In4SbSe3 in I4/mmm | r²SCAN+rVV10 | shear modulus 27 GPa | Young's modulus 70 GPa
Y$_{2}$Ni$_{9}$Ga in Cmmm | DFT-r2SCAN | energy of formation -0.4 eV/atom
Mg$_{36}$MnIr$_{17}$ in P4/mmm | DFT-r2SCAN | largest atomic moment 3.99 μB | magnetisation 0.00 T | size of the spin polarisation at Fermi level 0.00 % | lead of parallel spins over the best other order -125 meV per magnetic atom
GeV$_{16}$Si$_{7}$O$_{56}$ in R$\bar{3}$ | DFT-r2SCAN | volume 14 Å³/atom
LiPdBi in F$\bar{4}$3m | RPA on RPBE's orbitals, for r²SCAN's lowest face | surface energy by the RPA 0.75 J/m²
MoSI in F-43m, (100) surface | DFT-r2SCAN | surface energy 0.3 J/m2
Ca$_{3}$Ir in Pnma, (010)-oriented surface | RPBE | adsorption energy of OH by RPBE -1.97 eV | adsorption energy of OOH by RPBE 1.90 eV | adsorption energy of OH less that of OOH by RPBE -3.874 eV
LaCuW$_{2}$O$_{8}$ in P$\bar{1}$, (100)-oriented surface | DFT-r2SCAN | ionization energy 4.9 eV